First-principles data

Formula	Space group	Case	Method	Remark	Result
ZrNbNi6	Pmm2	-	DFT-PBEsol	-	enthalpy of formation -0.39 eV/atom
tetragonal Ba5Zn3O(001)	P4/nmm	-	DFT (r2SCAN)	on the BaO side of (001), N next to Ba, H to Ba and O	energy barrier for NH3 dissociation from the molecularly adsorbed state (r²SCAN) 0.19 eV; transition-state (TS) energy for NH3 splitting at the r2SCAN level -0.33 eV
tetragonal K4SeS(101)	P4/mmm	-	DD-RSH-CAM, as a correction to r2SCAN	-	DD-RSH-CAM ionization potential of the most stable surface 4.67 eV; EA (DD-RSH-CAM) 0.13 eV
tetragonal Ga2SiSe	I-42d	cadmium incorporated on the gallium sublattice	the study of a defect (r2SCAN, against HSE06's band edges)	-	ΔEf of the defect at midgap under optimal growth conditions for its formation 0.89 eV
orthorhombic thorium tritelluride	Cmcm	-	r2SCAN+D4	-	magnetic moment per atom 0.00 μB/atom
rhombohedral UPtGe	R3m	-	DFT (r2SCAN)	-	density 12.42 g/cm^3; decomposition energy ΔEd (compound minus competing phases) 185 meV atom⁻¹; cohesive energy 5.69 eV/atom
hexagonal LaRh2Al3	P6/mmm	-	r2SCAN, from the Fermi surface	-	average plasma frequency 4.37 eV
orthorhombic Hf2CuGaGe2	Immm	-	DFT (r2SCAN)	-	magnetic moment per atom 0.00 μB/atom
monoclinic CuMgBeAlS4	Pc	-	DFT (r2SCAN)	-	energy separation to the next conduction band at the CBM 0.25 eV; smallest separation ΔE_min to the next band for near-edge hole states 0.00 eV; lowest hole effective mass in any crystal direction 2.97 m_e; largest principal effective mass of holes 7.48 m_e; energy separation between the VBM and the opposite-spin valence band edge 0.00 eV; energy separation to the next band at the valence band maximum 0.04 eV
MAB phase Mo2AlB2	Cmmm	-	DFT (r2SCAN)	-	mean atomic volume 11.1 Å3/atom
tetragonal Ir3PtP2(112)	I4_1md	-	DFT-PBEsol	-	surface energy σ 1.99 J/m²
γ-P3N5	Imm2	-	DFT (r2SCAN)	-	electronic contribution to the dielectric constant from r2SCAN 4.88